Calculated properties

| Compound | System | Method | Remark | Harmonic wavenumber [cm⁻¹] |
|---|---|---|---|---|
| amorphous SiO$_2$ surface with 4.1 OH groups per nm² | band of the antisymmetric Si-O stretch of O bonded to two Si (one mode per cell) at the reacting site after the step O-H* + SiMe3(OEt) → O-SiMe2(OEt)* + CH4, lateral cell size 1.5 nm² | rev-vdW-DF2 | such values missed their lab check in r2SCAN+rVV10; one small patch, and a learned potential made the glass; the product may have lower forms | 1090 |